Computed values

One impact of a neutral 25 eV Ar atom on initially bare monoclinic HfO2(-111), after adding 10.7 HF per nm² (incident along the normal, aimed at a point 0.1 Å from the highest Hf atom, on a line that passes 1.08 Å from F 1.5 Å above the top and 1.79 Å from F 0.9 Å above the top, slab at 0 K) was studied in r2SCAN molecular dynamics (remark: not checked against measurements; one trajectory, not a mean), where its outgoing angle of the reflected argon atom with respect to the surface normal equals 32 deg, its angle through which the reflected Ar projectile is deflected from its original direction equals 148 deg and its exit angle of the HF ejected from the front (from the normal) equals 43 degrees. One impact of a neutral 50 eV Ar atom on α-cristobalite SiO2(101) at 4.9 single silanols nm⁻² after addition of HF (2.5 nm⁻²) (impinging along the normal, aimed 0.1 Å from the highest Si, with the line 0.65 Å from an F atom 0.4 Å over the top and 0.10 Å from an Si atom 1.1 Å under the top, surface at 0 K) was studied in r2SCAN molecular dynamics (remark: not checked against measurements; one trajectory, not a mean), where its outgoing angle of the reflected argon atom with respect to the surface normal equals 41 deg and its angle through which the reflected Ar projectile is deflected from its original direction equals 139 deg.